Cu4MnSe4 (space group I-42m, tetragonal), under 8 GPa by LDA => net spin moment 0.3 Bohr magnetons per atom
VSe (space group P-6m2) by r2SCAN => elastic-constant Debye temperature T_D 497.4 K
Zr2As (space group I4/mmm, tetragonal), under 4 GPa by HSE06 => minimum optical phonon frequency ω_min at the Γ point (imaginary modes negative) 98.02 1/cm
Au6As3Te2Se (space group Cm, monoclinic) by r2SCAN => incompressibility 27 GPa
Cu2InAlTe4 (space group I-4, tetragonal) by PBEsol => direction-averaged hole mass m_h (harmonic mean) 0.146 m_e, G_Hill 22.99 GPa, VRH-averaged elastic modulus E 60.43 GPa, second-order elastic constant C11 74.21 GPa, second-order elastic constant C12 44.63 GPa
CaAuN (space group P42/mmc, tetragonal) by PET-MAD-S 1.6 (machine-learned potential) => incompressibility 92 GPa
SiGe (space group P-6m2, hexagonal), [0001], [11-20] shear strain component = +2.4% by LDA => strain energy per atom 1.821 meV atom⁻¹, shear stress 1.171 GPa
Fe3CoPt2 (space group P4/mmm, tetragonal) by r2SCAN => polycrystalline transverse sound velocity 2.704 km/s, elastic-constant Debye temperature T_D 381.4 K
Mg2BiS (space group R-3m, rhombohedral) by LDA => mean density of states in a window of roughly ±0.2 eV centred on E_F 0.226 states/eV per atom, avg. Fermi velocity v_F 8.857 10⁵ m/s
RbInSe (space group Cmcm, orthorhombic), under uniaxial strain of -1% in the [010] direction by r2SCAN (remark: doubtful: the gap is so narrow that the bands may be crossed or inverted) => theoretical E_g^dir 0.164 eV
Nb4VGe (space group Amm2, orthorhombic) by PET-MAD-S 1.6 (machine-learned potential) (remark: doubtful: the cell is unstable against strain in DFT) => G_Hill 28.52 GPa, VRH-averaged elastic modulus E 80.49 GPa, polycrystalline Poisson's ratio ν (Hill average) 0.411, aggregate compressional wave velocity V_P 4.810 km/s, polycrystalline transverse sound velocity 1.867 km/s, elastic-constant Debye temperature T_D 246.3 K
Li2KInCl6 (space group R-3) by PBEsol => G_Hill 8.74 GPa, VRH-averaged elastic modulus E 22.26 GPa, polycrystalline Poisson's ratio ν (Hill average) 0.273, aggregate compressional wave velocity V_P 3.397 km/s, polycrystalline transverse sound velocity 1.898 km/s
Sn2ZrSe6 (space group R-3, rhombohedral), -2.4% isotropic strain within the (0001) plane by r2SCAN+D3(BJ) => a-axis length 6.473 angstrom, c-axis lattice parameter 19.09 angstrom, crystal density 5.771 g cm⁻³, average distance from each atom to its closest neighbor 2.691 angstrom, minimum first-shell distance around Se 2.690 angstrom, maximum distance from Se to its first-shell neighbors 2.700 angstrom
manganese aluminum (MnAl) (space group Pm-3m, cubic), +0.8% isotropic strain within the (110) plane by r2SCAN => mean density of states in a window of roughly ±0.2 eV centred on E_F 0.503 states/eV per atom, avg. Fermi velocity v_F 5.527 10⁵ m/s, degree of spin polarisation around E_F -43.71 %, maximum spin magnetic moment on a single atom 3.448 μB, strain energy per atom 1.351 meV atom⁻¹, mean in-plane normal stress in the tension-positive convention 2.119 GPa; vs experimental value: unstrained MnAl (τ, P4/mmm): ordered moment = 1.94 μB (for Mn)
Cs2KRbAu2P2 (space group Pm), at 8 GPa by HSE06 => maximum distance from P to its first-shell neighbors 2.380 angstrom, change in cell volume -20.85 %
Ta2WAl9 (space group Fmmm) by PBEsol => atomic volume 15 Å³ per atom
Lu4N2O3 (space group C2/m, monoclinic) by PBE0 => theoretical band gap 3.8 eV
VAl (space group Cmmm, orthorhombic) by PET-OMAD-S (machine-learned potential) (remark: doubtful: it relaxed to a cell whose proportions differ from the given one's by over 8%) => ΔE_f -0.2 eV/atom
Mg2Si2P3Sb (space group C2, monoclinic) by HSE06 (remark: doubtful: it includes the strain energy of another functional's geometry) => ΔE_f -0.4 eV/atom
MoSnPb (space group Ima2, orthorhombic) by r2SCAN => ΔE_f 0.2 eV/atom
GaAlAsSb (space group P3m1, trigonal) by PBEsol (remark: without LO-TO splitting) => highest-frequency Γ mode without LO–TO splitting 324 1/cm
AgHg2BSe4 (space group I-4, tetragonal), -1.6% isotropic strain within the (001) plane by LC-ωPBE => theoretical E_g^dir 5.118 eV
RbNaPtF6 (space group P312, trigonal) by PBEsol (remark: without LO-TO splitting) => highest-frequency Γ mode without LO–TO splitting 578 1/cm
Ba2Mg2Sb2O (space group P63/mmc, hexagonal) by PBEsol => atomic volume 28 Å³ per atom